| Formula | Space group | Functional | Remark | Energy of formation [eV per atom] |
|---|---|---|---|---|
| Pu2RuOsB8 | #38 | r²SCAN | not the ground state | -0.62 |